DFT results

r2SCAN run on tetragonal Na5Li2Hg in P4/mmm, tetragonal, element: O finished: mean binding energy of oxygen atoms occupying interstitial voids = 3.72 eV/atom, ΔV/V_0 on O insertion = -13.4 %